Compound  Symmetry  System  Theory  Remark  Result  measured
TiMoGe<sub>2</sub>Si<sub>2</sub>  C2  -  r2SCAN  -  mean distance from the Mo site to its 14 nearest neighbours 2.873 Å  -
Pb<sub>2</sub>CaSbBr<sub>2</sub>Cl  P4/mmm  -  r2SCAN  -  lowest optical phonon at the zone centre (negative if imaginary) 21.32 cm⁻¹  -
Ba2CdCu  R3m  -  r2SCAN  -  density 4.525 g/cm³; mean distance to the nearest neighbour 3.106 Å; lattice constant a 4.725 Å; lattice constant c 25.66 Å; mean distance from the Cd site to its 3 nearest neighbours 2.728 Å  -
Sc3C  R-3m  -  PBEsol  without LO-TO splitting  highest zone-center phonon 484 cm-1  -
wurtzite BeO  -  (11-20) in-plane biaxial strain of -0.75%  LDA  -  energy relative to the unstrained cell 1.316 meV/atom; mean in-plane stress, positive in tension -3.899 GPa  -
Cu<sub>2</sub>HgSiSe<sub>4</sub>  I-42m  -  PBEsol  -  elastic constant C44 34.48 GPa; Poisson's ratio (Hill average) 0.339; longitudinal speed of sound in a polycrystal 4.034 km/s; transverse speed of sound in a polycrystal 1.991 km/s; elastic Debye temperature 237.3 K  -
Ga2O3  Pbcn  +1% biaxial strain in the (010) plane, other dimensions held  HSE06  without LO-TO splitting  highest zone-center phonon 718 cm-1  unstrained Ga2O3 (β, C2/m): highest zone-centre phonon = 763 cm⁻¹ (298 K, Ag(10), highest Raman-active mode)
CaMg<sub>2</sub>Al<sub>6</sub>C<sub>6</sub>  P-31m  -  r2SCAN  -  formation energy -0.28 eV/atom  -